According to GGA-PBEsol, As-doped Σ19 (116)[1-10] symmetric tilt grain boundary in bcc Mo (A = 0.61 nm² per solute) (remark: only its sign in r2SCAN was checked against measurements) has a Rice-Wang change in work of separation per solute atom, solute left in its as-cleaved position (negative if embrittling) of -1.19 eV.

At the r²SCAN level, silicon solute at the Σ7 CSL symmetric tilt boundary (321)[-111] in fcc copper (A = 0.96 nm² per solute) (remark: only its sign was checked against measurements) shows a free-surface minus interface segregation energy per solute atom (Rice-Wang, negative = embrittling), with the most stable site on either fracture surface of -0.02 eV and a W_sep(segregated) − W_sep(clean), solute at the lowest-energy site on either fracture surface of 0.00 J/m².